At the LDA level, monoclinic CsH$_2$P (Cm) shows an E$_f$ of -0.41 eV/atom. At the r2SCAN level, double perovskite LiLa$_2$TaO$_6$ (remark: without LO-TO splitting) shows a highest-frequency Γ mode without LO–TO splitting of 737 cm^-1. At the HSE06 level, Fe3Pt2Pd (P4/mmm) shows a volume per atom of 14.2 Å^3/atom. At the HISS level, tetragonal CuPO$_2$ (I$\bar{4}$2d) (on the lattice of CuBO2) shows a calculated E$_{gap}$ of 0.00 eV. According to LDA (VWN), tetragonal MnAlPb (I4mm) has a calculated E$_{gap}$ of 0.00 eV. According to MS0, monoclinic AgHg$_2$LuSe$_2$S$_2$ (Cm) has a volume per atom of 27.3 Å^3/atom. At the r2SCAN level, WIrNiSi3 (Pmm2) shows an electronic DOS in a window of about ±0.4 eV centered on the Fermi energy of 0.562 states/eV per atom and a maximum zone-centre phonon frequency ω$_{max}$ of the modelled cell of 377.1 cm^-1. According to PBEsol, WC-type niobium mononitride (remark: without LO-TO splitting) has a highest-frequency Γ mode without LO–TO splitting of 547 cm^-1.